Compound; System; Theory; Remark; σ_surf along the 5.81 Å cell vector (tension-positive convention) [N/m]; Surface stress component perpendicular to the 5.81 Å axis (positive in tension) [N/m]; Magnitude of the surface shear stress along the 5.81 Å cell edge [N/m]
unsupported (100) nanosheet of 6 cation layers taken from the θ polymorph of Al2O3 (C2/m); indexing cell 11.8 × 2.9 × 5.6 Å, surface cell 2×1, NH3 coverage per face: 1 per 33 Å²; r2SCAN+rVV10; not checked against measurements; 2.51; 2.10; 0.00
(010)-oriented freestanding β-Ga2O3 (C2/m) film 10 cation layers thick; indexed with a = 12.2 Å, b = 3.0 Å, c = 5.8 Å, 2 × (O → 2 F) per 69 Å² surface cell on each side; r2SCAN+rVV10; not checked against measurements; 1.15; 1.06; 0.61